monoclinic AgLa$_4$Te$_3$ in P2/c, #13 by Boltzmann equation in r²SCAN+rVV10 => mean fractional phonon linewidth ⟨Γ/ω⟩ at T = 300 K from vdW-corrected r²SCAN 0.8 %
orthorhombic BaMgTe$_2$ in Pnma, #62 by Boltzmann equation in r²SCAN+rVV10 => mean fractional phonon linewidth ⟨Γ/ω⟩ at T = 300 K from vdW-corrected r²SCAN 15.1 %